Within HSE06-D3(BJ)//r2SCAN+rVV10, the reaction [C2H3O2]* + Hf(OtBu)4 → OtBu* + [C2H3O2]Hf(OtBu)3 (Hf(OtBu)4 = tetrakis(tert-butoxo)hafnium) at a full inhibitor layer of acetic acid (bound by AcOH + NH2* → C2H3O2* + NH3; 4.3 per nm²) on a-Si3N4 with 4.3 NH2/nm² and 4.3 NH/nm² (in-plane cell area 1.16 nm²) (remark: not checked against measurements; its edge-sharing tetrahedra may be unusually reactive; one patch of a glass that a learned potential made; the slab has a lower form) is found to have a reaction energy with the products still adsorbed, referenced to the separated reactants of -0.62 eV and a reaction energy from the separated reactants to the separated products of 0.06 eV. Within r2SCAN ΔSCF on r2SCAN+rVV10 geometries, a C atom (in C3H9Si; bonded to 3 H and Si; one of 3 alike) of the adsorbed product of the step O-H* + SiMe3(NMe2) → O-SiMe3* + HNMe2 on hydroxylated rutile SnO2(110), with 4.7 terminal OH and 4.7 bridging OH per nm² (adsorbed at a surface density of 0.78 × 10¹⁴ per cm²) (remark: its lab check passed, but had no case like this; the product may have lower forms) is found to have a binding energy Eb of the carbon 1s level with respect to the vacuum level of the surface without adsorbates (calibrated to one measured line) of 288.92 eV. Within CCSD(T)//PBE0-D3(BJ), the gas-phase reaction Ga(OiPr) → Ga(OH) + propene (remark: not checked against measurements) is found to have a ΔH(298 K) of reaction of 54.1 kJ mol⁻¹. Within PBEsol on HSE06 geometries, a substitutional Fe impurity at the In site in c-In2O3 (charge 0, spin 5/2, on the In site with 6 O at a mean 2.19 Å, about C2 symmetry, nucleus: Fe with 6 O at 2.02 to 2.16 Å, part of the defect and with the most spin) is found to have an integrated spin magnetization in the atom's Voronoi volume of 4.054 electrons. Within r2SCAN-D4//ωB97X-D3(BJ), gaseous AlEt3 (name: triethylaluminium) (remark: this method's mean absolute error is over its lab check's limit) is found to have a vertical ionization energy of 8.45 eV. an isolated pair of neutral F and Ne atoms (lowest electronic state found, relative to the separate atoms) was studied in scalar-relativistic LDA (remark: not checked against measurements), where its interaction potential at an internuclear distance of 0.07 Å equals 11647.1 eV, its interaction potential at an internuclear distance of 0.1 Å equals 6907.6 eV, its interaction potential at an internuclear distance of 0.125 Å equals 4840.8 eV, its interaction potential at an internuclear distance of 0.15 Å equals 3563.9 eV, its interaction potential at an internuclear distance of 0.2 Å equals 2149.8 eV and its interaction potential at an internuclear distance of 0.25 Å equals 1407.3 eV. an SnS-type monolayer of SnTe (at -2% strain along the armchair axis with the other axis held, uniform polarization reversal at fixed lattice) was studied in r2SCAN+rVV10 (remark: not checked against measurements), where its transition barrier between opposite polarization states equals 0.90 meV per 4-atom cell. An O atom (bonded to 4 In at 2.10 to 2.45 Å) in amorphous In-Ga mixed oxide with a molar In-to-Ga ratio of 3:1 (non-defective cell, melt-quench realization 4) was studied in r²SCAN (remark: such values missed their lab check; a learned potential made the glass), where its oxygen-17 quadrupolar coupling C_Q equals 4.56 MHz and its asymmetry parameter of the nuclear quadrupole interaction equals 0.60. an isolated slab with 6 metal-atom layers built from bulk ferroelectric Pca21 HfO2 in the (011) orientation (polar axis ∥ c, adsorbate-free) was studied in r2SCAN+rVV10 (remark: not checked against measurements; it may have no barrier to the lower form; only metastable), where its mean M–(μ_2-O) bond distance on the face with negative bound charge equals 2.00 angstrom, its mean atoms-in-molecules (AIM) charge per O atom bonded to 2 cations at the negative (P−) polar face equals -1.24 e, its mean M–(μ_3-O) bond distance on the face with negative bound charge equals 2.10 angstrom and its mean atoms-in-molecules (AIM) charge per O atom bonded to 3 cations at the negative (P−) polar face equals -1.31 e. Within GGA-PBEsol, w-GaN:La with La at 33.3% of cation sites (fully relaxed, single Ga32La16N48 SQS) (remark: not checked against measurements) is found to have a basal-plane static dielectric constant at fixed strain of 18.52 and a static dielectric constant along c at fixed strain of 20.97. Within r²SCAN, a perfect crystal of bcc Mo (pulled normal to (114) at 0 K with the lateral lattice held and no shear, in its smallest cell, which allows no slip) is found to have a mean lateral stress (at the highest normal stress, tension positive) of 29.0 GPa. Within B2GP-PLYP-D3(BJ)//ωB97X-D3(BJ), the gas-phase EI fragmentation Ir(O2CH)3 + e⁻ → [O2CH]⁺ (rearrangement ion) + Ir(O2CH)2 + 2e⁻ (remark: not checked against measurements) is found to have a thermochemical threshold at 0 K of 10.86 eV. Within r2SCAN+rVV10, ZnO (wurtzite), Na content 4.17% and Y content 4.17% of cation sites (stress-free, Zn44Na2Y2O48 SQS supercell, one configuration, monodomain) (remark: this method missed its lab check) is found to have a piezoelectric modulus d33 of 19.1 pm/V, a piezoelectric modulus d31 of -8.8 pm/V, a piezoelectric modulus d15 of -14.7 pm/V and an effective piezoelectric coefficient d33,f of a clamped film along c of 8.38 pm/V. Within r2SCAN ΔSCF on r2SCAN+rVV10 geometries, an O atom (bonded to C and Si, and to Al of the surface) of intact adsorbed SiMe3(OMe) on clean (110)-oriented NiAl surface (adsorbed at a surface density of 1.08 × 10¹⁴ per cm²) (remark: its lab check passed, but had no case like this; the hole is probably overscreened in this small cell) is found to have an EB(O 1s) (EF = 0, calibrated to one experimental line) of 533.14 eV. N on O's site next to P on Si's site in α-quartz SiO2 (P3221) (charge 0, atom: O with 1 P at 1.58 Å and 1 Si at 1.65 Å, 1.6 Å from the defect) was studied in HSE06 ΔSCF on r2SCAN geometries (remark: such values missed their lab check), where its ΔEB(O 1s) relative to the perfect crystal equals 0.66 eV. the gas-phase dissociation Al(nPr)Cl → AlCl + nPr was studied in ωB97M-V//ωB97X-D3(BJ) (remark: not checked against measurements), where its energy required to break the bond at T = 0 K equals 1.14 eV. A substitutional P impurity at the Te site in tellurantimony (Sb2Te3) (substituting at Wyckoff site 6c with 3 Sb around it at a mean 3.00 Å, best-case growth environment for doping, P at 0 eV and Te at -0.22 eV versus their elemental reservoirs) was studied in r2SCAN+rVV10 with HSE06 band edges (remark: an unsure finite-size correction; not checked against measurements), where its formation energy at the VBM for charge state -1 equals 0.62 eV and its defect formation energy at mid-gap equals 0.41 eV. Within r2SCAN+rVV10//rev-vdW-DF2, surface decomposition of SiFI3* to SiI3* + F* on the Si termination of TaSi2(10-12) (remark: not checked against measurements) is found to have a reaction energy E_rxn, non-interacting separate adsorbates of -0.82 eV. an O vacancy with 2 Al in place of 2 Hf beside it near the interface of amorphous HfO2 on amorphous InGaZn4O7 (0.2 Å into the amorphous HfO2 from interface 1) was studied in HSE (remark: one site in one model), where its net spin moment of the cell at charge 0 equals 0.00 Bohr magnetons. the capture of a free electron by vapor-phase Co(CO)2(NO)(PH3) with dissociation to Co(CO)2(NO)⁻ + PH3 was studied in B2GP-PLYP-D3(BJ)//ωB97X-D3(BJ) (remark: not checked against measurements), where its thermochemical threshold at 0 K equals -0.21 eV. Within scalar-relativistic LDA, an isolated neutral Mg–Rb atom pair (lowest-lying state found, measured from the free-atom dissociation limit) (remark: not checked against measurements) is found to have an interaction potential at an internuclear distance of 0.2 Å of 8450.4 eV, an interaction potential at an internuclear distance of 0.25 Å of 5286.3 eV, an interaction potential at an internuclear distance of 0.3 Å of 3452.2 eV, an interaction potential at an internuclear distance of 0.35 Å of 2351.5 eV, an interaction potential at an internuclear distance of 0.4 Å of 1669.9 eV and an interaction potential at an internuclear distance of 0.45 Å of 1230.1 eV. Within scalar-relativistic Hartree-Fock, an isolated neutral Ne–Ti atom pair (for the lowest-energy unrestricted determinant found) (remark: unlike r2SCAN's) is found to have a net number of unpaired spins at a separation of 2 Å of 2, a net number of unpaired spins at a separation of 2.2 Å of 2, a net number of unpaired spins at a separation of 2.4 Å of 2, a net number of unpaired spins at a separation of 2.6 Å of 2 and a net number of unpaired spins at a separation of 2.8 Å of 2. A Ga atom (bonded to 4 O; 3.99 Å from the defect) at interstitial H (charge +1; as a hydroxyl; nearest metals Zn at 2.5 Å, Zn at 2.5 Å, Zn at 2.5 Å, In at 2.6 Å and Zn at 3.1 Å) in a-InGaZnO (In:Ga:Zn = 1:3:6) was studied in LAK on r2SCAN geometries (remark: such values missed their lab check; a learned potential made the glass; the sign means little, as η is near 1), where its ⁷¹Ga quadrupole coupling constant (C_Q) equals -18.0 MHz. Within rev-vdW-DF2, the reaction Ru(EtCp)* → Ru(cyclo[C(CHCH3)CHCHCHCH])* + H* on Ru(0001) is found to have a length of the breaking C-H bond in the transition state of 1.62 angstrom, an absolute value of the transition-state imaginary frequency, frozen slab of 844 1/cm, a transition-state net Bader charge of the adsorbate of -0.06 e and a ZPE correction to the forward barrier of -0.19 eV. a ferroelectric Pca2_1 Hf0.5Zr0.5O2(111) film sandwiched between Ru(0001) electrodes under short-circuit conditions (6 cation planes thick, ordered alloy, hcp Ru strained to fit the film, abrupt single-domain model, polarization counted from cubic fluorite, with 1/2 O added for each outermost cation at its top interface, polarized toward the top interface, at the interface that the polarization points away from) was studied in r2SCAN+rVV10 (remark: not checked against measurements), where its O(film)–Ru(electrode) contacts per unit interface area equals 11.0 per nm², its length of the shortest contact between oxygen in the film and ruthenium in the electrode equals 1.98 angstrom, its average length of interfacial contacts between O atoms of the film and Ru atoms of the electrode equals 2.17 angstrom, its Zr(film)–Ru(electrode) contacts per unit interface area equals 17.7 per nm², its length of the shortest contact between zirconium in the film and ruthenium in the electrode equals 2.97 angstrom and its average length of interfacial contacts between Zr atoms of the film and Ru atoms of the electrode equals 3.46 angstrom. gaseous SnMe3(OPh)⁻ (doublet, anion of: trimethyl(phenoxo)tin) was studied in ωB97X-D3(BJ), where its shortest centre–ligand Sn–C bond distance equals 2.165 angstrom, its max. central atom-ligand distance d(Sn-C) equals 2.256 angstrom, its Sn–O distance equals 2.295 angstrom, its C-Sn-C bond angle (min.) equals 98 °, its widest angle at tin between two Sn–C bonds equals 104 ° and its C-Sn-O bond angle (min.) equals 86 °. SiMe3(NEt2) adsorbed on TiN(111), with a full layer of NH in the places of the next N (intact molecule, surface coverage 1.08 nm^-2) was studied in r2SCAN+rVV10 (remark: not checked against measurements; an idealized termination), where its adsorption energy, defined as E(adsorbate/surface) − E(surface) − E(free adsorbate) equals -0.71 eV. An O atom (bonded to 3 In and 1 Zn at 2.07 to 2.24 Å) in amorphous In-Zn mixed oxide with a molar In-to-Zn ratio of 1:3 (non-defective cell, melt-quench realization 1) was studied in r²SCAN (remark: such values missed their lab check; a learned potential made the glass), where its oxygen-17 quadrupolar coupling C_Q equals 4.30 MHz and its asymmetry parameter of the nuclear quadrupole interaction equals 0.77. Within r2SCAN+rVV10, rutile TiO2 with 2 Al for Ti and 2 Cl for O in 8 formula units (lowest arrangement found, stress-free, space group Cm, the ideal rutile cell's axes a ≤ b) (remark: not checked against measurements; the cell is polar, so this may be a frozen ferroelectric's response; undoped rutile TiO2 comes out much too soft; includes local shifts around the defects) is found to have a point-charge polarization with formal ionic charges of 23.4 μC/cm². Within HSE, the O-site N dopant in a-InGaZnO4 (3 K/ps quench) (mean value over the sites) (remark: a learned potential made the glass; not checked against measurements, and a related check on crystals missed; the RPA puts such levels lower in energy) is found to have a (+1/-1) CTL below the CBM of 0.94 eV. Within LAK on r2SCAN geometries, an O atom (bonded to 1 In, 2 Ga and 1 Zn; to 1 In and 2 Ga without the defect; 3.43 Å from the defect) at interstitial H (charge -1; as H on metal; nearest metals Ga at 1.6 Å, In at 2.7 Å, Zn at 2.8 Å, In at 3.1 Å and Ga at 3.5 Å) in a-InGaZnO (In:Ga:Zn = 2:2:1) (remark: such values missed their lab check; a learned potential made the glass; usually not the lowest form at this charge; includes a lasting rearrangement of the glass) is found to have an oxygen-17 quadrupolar coupling C_Q of 2.88 MHz. Within DD-RSH-CAM, a substitutional Fe impurity at the Ga site in α-Ga2O3 (#167) is found to have a closest iron–oxygen distance, charge state 0 of 1.94 angstrom, a Fe dopant offset from the lattice site at q = 0 of 0.02 angstrom, a closest iron–oxygen distance, charge state -1 of 2.00 angstrom and a Fe dopant offset from the lattice site at q = -1 of 0.06 angstrom.